According to r2SCAN-D4/SMD//B3LYP-D4 with no outer waters and a literature proton hydration energy, the aqueous half-reaction [RuF3(OH)2(H2O)]⁻ + e⁻ ⇌ [RuF3(OH)2(H2O)]²⁻ (remark: the same calculation in ωB97M-V/SMD missed its lab check; the method's mean absolute error on like measurements is 0.26 V) has a standard reduction potential on the SHE scale of -0.86 V.